Computed values

Task: estimate the DFT (PBEsol) result for Al_Sn in SnZrCl₆ (space group R3̄) (1 in every 4 substituted) (remark: doubtful).
Answer: substitution energy -0.49 eV

Q: What does HSE06 hybrid DFT give for Pd_Cu in VCuGa₂ (space group P4/mmm) (1 in every 8 substituted)?
A: The substitution energy is -0.71 eV.

Task: estimate the r2SCAN meta-GGA result for H substituting for O (site 1 of 3) in thortveitite-type Ca2As2O7 (space group C2/m) (1 in 21) (remark: doubtful: the cell's symmetry or starting geometry may have kept it from a lower structure).
Answer: substitution energy 3.50 eV

Task: estimate the DFT (PBEsol) result for Se_V in WV₂O₆ (space group P4₂/mnm) (1 in every 8 substituted) (remark: doubtful: the cell isn't fully relaxed).
Answer: substitution energy 5.81 eV

Q: What does MACE-MPA-0 (machine-learned potential) give for Sn substituting for Si (site 3 of 3) in 5H-CaAlSi (space group P-6m2) (1 in 20)?
A: The substitution energy is 0.32 eV.

Q: What does MACE-MPA-0 (machine-learned potential) give for Re substituting for Zn in stannite Cu2ZnGeS4 (space group I-42m) (1 in 5)?
A: The substitution energy is 3.04 eV.

Q: What does r2SCAN meta-GGA give for Mn_Cu in IrRhCuSi (space group F4̄3m) (1 in every 8 substituted)?
A: The substitution energy is -0.77 eV.

Q: What does HSE06 hybrid DFT give for Cu_Au in Sr₂Au₂Bi (space group P4/mbm) (1 in every 12 substituted) (remark: doubtful: it includes the strain energy of another functional's geometry)?
A: The substitution energy is 0.92 eV.